ωB97M-V//ωB97X-D3(BJ) run on gaseous MoOF4, name: tetrafluorooxomolybdenum (remark: not checked against measurements) finished: IE_v = 14.38 eV, adiabatic ionization energy (AIE) = 13.25 eV, vertical electron affinity = 2.94 eV, AEA = 3.52 eV, VDE (anion) = 4.01 eV
CCSD(T)//ωB97X-D3(BJ) run on gaseous CoCl, name: cobalt monochloride (remark: not checked against measurements; spin-contaminated; not a one-electron transition, so may not be a spectrum's first strong band) finished: IE_v = 8.57 eV
PBE0-D3(BJ)//ωB97X-D3(BJ) run on gaseous SiH(NH2)3, name: triaminosilane (remark: not checked against measurements) finished: IE_v = 8.99 eV, adiabatic ionization energy (AIE) = 8.49 eV
B2GP-PLYP-D3(BJ)//ωB97X-D3(BJ) run on gaseous InMe2(SiCl3), name: dimethyl(trichlorosilyl)indium (remark: not checked against measurements) finished: IE_v = 9.00 eV, adiabatic ionization energy (AIE) = 8.12 eV, vertical electron affinity = 0.60 eV, AEA = 1.25 eV, VDE (anion) = 2.09 eV
B2GP-PLYP-D3(BJ)//ωB97X-D3(BJ) run on gaseous Si(NMe2)2(OMe), name: bis(dimethylamido)(methoxo)silicon (remark: not checked against measurements) finished: IE_v = 6.67 eV, adiabatic ionization energy (AIE) = 5.20 eV, vertical electron affinity = 0.20 eV, AEA = 0.98 eV, VDE (anion) = 1.89 eV
CCSD(T)//ωB97X-D3(BJ) run on gaseous CoI(CO)2, name: dicarbonyliodocobalt (remark: not checked against measurements; lacks the spin-orbit correction) finished: IE_v = 8.67 eV
r2SCAN-D4//ωB97X-D3(BJ) run on gaseous SiCl4(NHMe2), name: tetrachloro(dimethylamine)silicon (remark: not checked against measurements) finished: IE_v = 9.73 eV, ionization energy (adiabatic, cation in loosely held pieces) = 7.74 eV, AEA = 0.96 eV, VDE (anion) = 2.26 eV
ωB97M-V//ωB97X-D3(BJ) run on gaseous NBr, name: nitrogen monobromide (remark: not checked against measurements; spin-contaminated) finished: IE_v = 10.69 eV, vertical electron detachment energy of the weakly bound anionic fragment complex = 3.19 eV